Pd3Au3Cu3In2Sn (space group P-1) / PBEsol / mean Sn–neighbor distance (12 nearest neighbors): 2.814 Å
In4SnGe3Bi4 (space group Cm) / PBEsol / mean Sn–neighbor distance (12 nearest neighbors): 3.320 Å / mean Ge–neighbor distance (12 nearest neighbors): 3.257 Å
Ta4V4AlSn3 (space group P2/m) / r²SCAN / mean Sn–neighbor distance (12 nearest neighbors): 2.857 Å / mean Al–neighbor distance (12 nearest neighbors): 2.804 Å
Pd4Cu2InSn (space group Cmmm) / r²SCAN / mean Sn–neighbor distance (12 nearest neighbors): 2.788 Å